## Y2ZnGa3 (space group P3m1), (11-20) surface, 6.5 Å film
r2SCAN results
work function: 4.09 eV